CuNbGeSi [P4/nmm] | DFT (r2SCAN) | 450 nm reflectance 53 % | 550 nm reflectance 56 % | 633 nm reflectance 56 % | 650 nm reflectance 56 %
SnAu₆Mg [P4/mmm] | DFT (r2SCAN) | 450 nm reflectance 62 % | 550 nm reflectance 70 % | 633 nm reflectance 76 % | 650 nm reflectance 75 %
Pt₃PdSr₂Si₄ [P4̄m2] | DFT (r2SCAN) | 450 nm reflectance 44 % | 550 nm reflectance 65 % | 633 nm reflectance 64 % | 650 nm reflectance 65 %
La₂CCl [R3̄m] | DFT (r2SCAN) | 450 nm reflectance 21 % | 550 nm reflectance 19 % | 633 nm reflectance 24 % | 650 nm reflectance 24 %
Ti2Rh3 [I4/mmm] | DFT (r2SCAN) | 450 nm reflectance 53 % | 550 nm reflectance 51 % | 633 nm reflectance 48 % | 650 nm reflectance 48 %
Zn₃AgPt₄Sr₂ [P4̄m2] | DFT (r2SCAN) | 450 nm reflectance 52 % | 550 nm reflectance 56 % | 633 nm reflectance 57 % | 650 nm reflectance 59 %
Ni₄SrAs₂ [R3̄m] | DFT (r2SCAN) | 450 nm reflectance 46 % | 550 nm reflectance 47 % | 633 nm reflectance 56 % | 650 nm reflectance 57 %
Ca6InO8 [Fm-3m] | DFT (r2SCAN) | 450 nm reflectance 7 % | 550 nm reflectance 13 % | 633 nm reflectance 10 % | 650 nm reflectance 9 %
AlHf₂N [R3̄m] | DFT (r2SCAN) | 450 nm reflectance 53 % | 550 nm reflectance 53 % | 633 nm reflectance 52 % | 650 nm reflectance 52 %
ZnRu₂Nb [Fm3̄m] | DFT (r2SCAN) | 450 nm reflectance 59 % | 550 nm reflectance 56 % | 633 nm reflectance 53 % | 650 nm reflectance 53 %
InHg₆Na [Cmmm] | DFT (r2SCAN) | 450 nm reflectance 70 % | 550 nm reflectance 62 % | 633 nm reflectance 59 % | 650 nm reflectance 59 %
Fe6CoPd [R-3m] | DFT (r2SCAN) | 450 nm reflectance 52 % | 550 nm reflectance 59 % | 633 nm reflectance 58 % | 650 nm reflectance 58 %